Mn2Fe2Co2SnSi (P-4m2) by PBEsol → magnetic moment 1.06 μB/atom